Computed values

Q: What does ωB97M-V/SMD//B3LYP-D4 with no outer waters give for the aqueous conversion of [NbO(OH)4(H2O)]⁻ (distorted octahedral, singlet) to [NbO2(OH)2]⁻ (tetrahedral, singlet) (liquid water as the balancing species) (remark: not checked against measurements)?
A: The standard-state Gibbs free energy change (25 °C) is 4.4 kJ mol⁻¹.

Q: What does ωB97M-V/SMD//B3LYP-D4 with no outer waters give for the aqueous conversion of [Hf(C6H5O7)(OH)2(H2O)2]⁻ (capped octahedral, singlet, ligand bound by 1 alcohol O and 2 carboxyl O, protonated at carboxyl O) to [Hf(C6H5O7)(OH)2(H2O)]⁻ (octahedral, singlet, ligand bound by 1 alcohol OH and 2 carboxyl O, protonated at coordinated alcohol O) (balanced by liquid water; ligand, in any protonation state: citrate) (remark: not checked against measurements)?
A: The standard-state Gibbs free energy change (25 °C) is -1.8 kJ mol⁻¹.